compound & system & method & remark & log10 of the uptake selectivity for W(110) over Si$_{3}$N$_{4}$ (ratio of rates) at 250 °C & log10 of the uptake selectivity for W(110) over Si$_{3}$N$_{4}$ (ratio of rates) at 400 °C & log10 of the uptake selectivity for W(110) over Si$_{3}$N$_{4}$ (ratio of rates) at 550 °C \\
\hline
bare W(110) versus amorphous Si3N4 with 4.3 NH2 and 4.3 NH per nm² & initial uptake of MoCl5 after the inhibitor trimethoxy(phenyl)silane (100 Pa; a full layer wherever it stays), precursor at 10 Pa & transition-state theory on r2SCAN+rVV10 (no better than guessing on published processes) & this method missed its lab check on sticking probabilities; first steps on ideal surfaces, not a film's selectivity; one patch of a glass that a learned potential made; the slab has a lower form; this approach missed its lab check on selectivity; uptake on Si3N4 may be too high; uptake on W(110) may be too high & 0.0 & 0.1 & 0.5 \\